Q: What does r2SCAN+rVV10 give for a-C₈₃Si₁₀N₇ (mass density 3.096 g cm⁻³) (remark: a learned potential made the glass)?
A: The Young's modulus is 497 GPa, the mean coordination is 3.61, the average distance between bonded atoms is 1.580 Å, the formation energy per atom (E_form) is 0.503 eV/atom and the hydrostatic pressure is 12 GPa.